Formula & Functional & Shortest adatom–Co bond length at the saddle point of the hop with the lowest activation energy [angstrom] & z$_{TS}$ − z$_{top}$(clean) for the lowest-barrier hop [angstrom] & QTAIM (Bader) charge at the saddle point of the lowest-barrier hop [e] & Adatom local spin magnetic moment, magnitude, by Hirshfeld analysis at the saddle of the minimum-barrier hop [μ_B] \\
\hline
isolated Mo adatom on strained Co(0001) (in-plane ε$_{xx}$ = ε$_{yy}$ = −3%) & RPBE & 2.19 & 1.72 & 0.37 & 1.07 \\